{"formula": "monoclinic ordered Ge₀.₅Si₂.₅N₄", "sg": "Pm", "case": "+1.5% biaxial strain parallel to (001)", "xc": "GFN1-xTB (tight binding)", "directionally averaged hole effective mass (harmonic mean) [m_0]": 1.808, "strain energy [meV atom⁻¹]": 5.168, "average of the two in-plane principal stresses (tension taken as positive) [GPa]": 4.687}
{"formula": "K2NaAlF6", "sg": "Fm-3m", "case": "+1% biaxial strain in the (111) plane", "xc": "DFT-PBEsol", "lowest Γ-point phonon frequency excluding acoustic modes (imaginary reported as negative) [cm^-1]": 29.18, "average high-frequency dielectric constant": 2.016, "orientationally averaged refractive index in the long-wavelength limit": 1.420, "signed birefringence (nε − nω)": 0.000, "experimental value": "unstrained K2NaAlF6 (elpasolite, Fm-3m): refractive index 1.376 (at 589 nm)"}
{"formula": "monoclinic NbW₂SnSi₅", "sg": "Cm", "xc": "PET-OMat-S (machine-learned potential)", "lowest Γ-point phonon frequency excluding acoustic modes (imaginary reported as negative) [cm^-1]": 113.1}
{"formula": "B2 MgPd", "case": "uniaxial strain ε = +1% along [001]", "xc": "AM05", "remark": "doubtful", "mean magnitude of the group velocity on the Fermi surface [10⁵ m/s]": 6.491}
{"formula": "Y2InGaO6", "sg": "P-6m2", "case": "-1% biaxial strain in the (10-10) plane", "xc": "DFT-PBEsol", "cell volume per atom [Å³ per atom]": 13.1}
{"formula": "hexagonal CoCu₃", "sg": "P6₃/mmc", "xc": "SCAN", "net magnetic moment μ [μ_B/atom]": 0.42}
{"formula": "tetragonal ordered In₀.₄Ga₀.₆P", "sg": "I4̄m2", "xc": "DFT-PBE", "average electron effective mass [m_0]": 0.07}
{"formula": "hexagonal LiNbO₂", "sg": "P6₃/mmc", "case": "+3% biaxial strain in (0001), no Poisson relaxation", "xc": "DFT-PBE", "remark": "doubtful", "average electron effective mass [m_0]": 0.71}